## orthorhombic lithium platinum rhodium oxide (LiPtRhO₄) [Imma, No. 74]
r2SCAN shifted to the HSE06 gap results
refractive index at 589 nm (along a): 2.48
refractive index at 589 nm (along b): 2.53
refractive index at 589 nm (along c): 2.53

## Fr3GaO3 [C2/m]
r2SCAN+rVV10 shifted to the HSE06 gap results
refractive index at 589 nm (at 36° from a): 1.90
refractive index at 589 nm (along b): 1.94
refractive index at 589 nm (at 53° from c): 1.96

## C10H18Cl2O2 [P21]
r2SCAN+rVV10 shifted to the HSE06 gap results
refractive index at 589 nm (along b): 1.62
refractive index at 589 nm (at 42° from a): 1.63
refractive index at 589 nm (at 45° from c): 1.66

## orthorhombic strontium zirconium nitride (Sr₇ZrN₆) [Pbcn, No. 60]
r2SCAN shifted to the HSE06 gap results
refractive index at 589 nm (along a): 2.63
refractive index at 589 nm (along b): 2.62
refractive index at 589 nm (along c): 2.60

## triclinic GaH₂PS₄ [P1, No. 1]
r2SCAN+rVV10 shifted to the HSE06 gap results
refractive index at 589 nm (at 42° from a): 2.17
refractive index at 589 nm (at 25° from c): 2.31
refractive index at 589 nm (nearly perpendicular to the ac plane): 2.35

## monoclinic tin vanadium bromide (SnVBr₄) [P2/m, No. 10]
r2SCAN+U+rVV10 shifted to the HSE06 gap results
refractive index at 589 nm (nearly perpendicular to the bc plane): 2.19
refractive index at 589 nm (along b): 2.29
refractive index at 589 nm (at 8° from c): 2.36

## Lu4Sc2C3S3 [C2/c]
r2SCAN shifted to the HSE06 gap results
refractive index at 589 nm (along a): 3.28
refractive index at 589 nm (along b): 3.29
refractive index at 589 nm (perpendicular to the ab plane): 3.64

## C4H5CdN2O4P [P21/c]
r2SCAN+rVV10 shifted to the HSE06 gap results
refractive index at 589 nm (along c): 1.68
refractive index at 589 nm (along b): 1.75
refractive index at 589 nm (along a): 1.82

## MnSn2Cl6 [P42/mnm]
r2SCAN+U+rVV10 shifted to the HSE06 gap results
refractive index at 589 nm (across c): 2.17
refractive index at 589 nm (along c): 2.18

## tetragonal Br₂CaI₂Rb₂ [I4/mmm, No. 139]
r2SCAN+rVV10 shifted to the HSE06 gap results
refractive index at 589 nm (across c): 1.78
refractive index at 589 nm (along c): 1.81

## Rb3BiPu2O9 [P3m1]
r2SCAN shifted to the HSE06 gap results
refractive index at 589 nm (across c): 2.65
refractive index at 589 nm (along c): 2.63

## triclinic Cl₆HPuRb₂ [P-1, No. 2]
r2SCAN+rVV10 shifted to the HSE06 gap results
refractive index at 589 nm (at 35° from c): 1.62
refractive index at 589 nm (at 58° from a): 1.64
refractive index at 589 nm (at 37° from a): 1.67

## Hg2TcO2F4 [C2/m]
r2SCAN+rVV10 shifted to the HSE06 gap results
refractive index at 589 nm (along b): 2.00
refractive index at 589 nm (at 34° from a): 2.17
refractive index at 589 nm (at 52° from c): 3.13

## rhombohedral strontium uranium nitride (Sr₃U₄N₉) [R3, No. 146]
r2SCAN shifted to the HSE06 gap results
refractive index at 589 nm (across c): 3.10
refractive index at 589 nm (along c): 3.22

## orthorhombic cesium scandium arsenide (Cs₃ScAs₂) [Ibam, No. 72]
r2SCAN+rVV10 shifted to the HSE06 gap results
refractive index at 589 nm (along a): 3.23
refractive index at 589 nm (along b): 2.94
refractive index at 589 nm (along c): 2.95

## monoclinic barium lutetium fluoride (BaLu₂F₈) [C2/m, No. 12]
r2SCAN shifted to the HSE06 gap results
refractive index at 589 nm (at 40° from c): 1.56
refractive index at 589 nm (at 31° from a): 1.57
refractive index at 589 nm (along b): 1.58

## monoclinic K₂O₆PV [P2₁/c, No. 14]
r2SCAN shifted to the HSE06 gap results
refractive index at 589 nm (along b): 1.67
refractive index at 589 nm (at 15° from c): 1.69
refractive index at 589 nm (at 46° from a): 1.73

## tetragonal francium rhodium oxide (Fr₄RhO₅) [I4, No. 79]
r2SCAN shifted to the HSE06 gap results
refractive index at 589 nm (across c): 3.01
refractive index at 589 nm (along c): 2.20

## CsVH2Cl8 [C2/m]
r2SCAN+rVV10 shifted to the HSE06 gap results
refractive index at 589 nm (along a): 2.41
refractive index at 589 nm (perpendicular to the ab plane): 2.54
refractive index at 589 nm (along b): 2.79

## Sm2PuN4 [Pbam]
r2SCAN shifted to the HSE06 gap results
refractive index at 589 nm (along a): 3.07
refractive index at 589 nm (along b): 3.15
refractive index at 589 nm (along c): 6.48

## rhombohedral Ba₂ISb [R-3m, No. 166]
r2SCAN+rVV10 shifted to the HSE06 gap results
refractive index at 589 nm (across c): 2.84
refractive index at 589 nm (along c): 2.85

## monoclinic ClMoO₄Pr [P2₁/c, No. 14]
r2SCAN shifted to the HSE06 gap results
refractive index at 589 nm (along c): 2.13
refractive index at 589 nm (along b): 2.15
refractive index at 589 nm (along a): 2.16

## C11H10Cl2N2NiO [P-1]
r2SCAN+rVV10 shifted to the HSE06 gap results
refractive index at 589 nm (at 33° from b): 1.69
refractive index at 589 nm (at 40° from c): 1.92
refractive index at 589 nm (at 56° from c): 1.96

## Ca2Ti6O11N2 [Cm]
r2SCAN shifted to the HSE06 gap results
refractive index at 589 nm (at 12° from a): 2.25
refractive index at 589 nm (along b): 2.34
refractive index at 589 nm (at 22° from c): 2.45